Simulation summary

Crystal	Symmetry	Theory	Result
rhombohedral BaSnF6 (barium hexafluorostannate)	R-3, #148	r2SCAN	nearest-neighbour bond length d(Sn–F) 1.97 Å; nearest-neighbour bond length d(Ba–F) 2.80 Å
monoclinic MnNb3O6	C2/m, #12	r2SCAN	nearest-neighbour bond length d(Nb–O) 2.00 Å; nearest-neighbour bond length d(Mn–O) 2.22 Å
rhombohedral Ca2IrGa	R3m, #160	r2SCAN+rVV10	nearest-neighbour bond length d(Ir–Ga) 2.45 Å; nearest-neighbour bond length d(Ca–Ga) 3.08 Å; nearest-neighbour bond length d(Ca–Ir) 3.08 Å
hexagonal CePdAs	P6_3/mmc, #194	r2SCAN	nearest-neighbour bond length d(Pd–As) 2.53 Å; nearest-neighbour bond length d(Ce–Pd) 3.20 Å
monoclinic MgGa2V3O8	C2/m, #12	r2SCAN	nearest-neighbour bond length d(Ga–O) 1.85 Å; nearest-neighbour bond length d(Mg–O) 2.04 Å; nearest-neighbour bond length d(V–O) 2.04 Å
tetragonal Ba4Mo3O10	I4/mmm, #139	r2SCAN	nearest-neighbour bond length d(Mo–O) 2.01 Å; nearest-neighbour bond length d(Ba–O) 2.70 Å
Ag3BiS3	P21/c	r2SCAN	nearest-neighbour bond length d(Ag–S) 2.44 Å; nearest-neighbour bond length d(Bi–S) 2.57 Å
tetragonal AgIn3As2Te2	P-4m2, #115	r2SCAN+rVV10	nearest-neighbour bond length d(In–As) 2.65 Å; nearest-neighbour bond length d(Ag–Te) 2.75 Å